{"formula": "RbPbTlBr6", "sg": "P312", "case": "(11-20) surface, 11.3 Å film", "xc": "PBEsol", "surface energy γ [J/m2]": 0.10}
{"formula": "monoclinic K2SCl6", "sg": "C2/m, no. 12", "case": "(110) surface plane, 11.1 Å thin film", "xc": "r2SCAN", "surface energy γ [J/m2]": 0.10}
{"formula": "tetragonal RhGa3", "sg": "P42/mnm, no. 136", "case": "(100) surface plane, 9.7 Å thin film", "xc": "PET-MAD-S 1.6 (machine-learned potential)", "surface energy γ [J/m2]": 1.45}
{"formula": "ScCoGe", "sg": "P-62m", "case": "(10-10) surface, 5.5 Å film", "xc": "HSE06", "remark": "doubtful: it includes the strain energy of another functional's geometry", "surface energy γ [J/m2]": 1.37}